Simulation summary

Sn₂PbSrO₆ (I-42m, #121) | r2SCAN meta-GGA | mean atomic volume: 13.4 Å³ per atom